Task: estimate the r2SCAN result for rubidium tellurite (P321, No. 150) (+0.75% (0001) biaxial strain).
Answer: energy relative to the unstrained cell 0.450 meV/atom and mean in-plane stress, positive in tension 0.424 GPa

Q: What does WC give for ordered Hg0.5Zn0.5Se (Cm, No. 8) (pressurized to 4 GPa)?
A: The volume is 25 Å³ per atom.

Task: estimate the HSE06 result for lanthanum nickel borocarbide (I4/mmm, No. 139).
Answer: density of states within about 0.2 eV of the Fermi level 0.244 states/eV per atom

Task: estimate the AM05 result for AlMoNi2 (P4/mmm, No. 123).
Answer: volume 12 Å³ per atom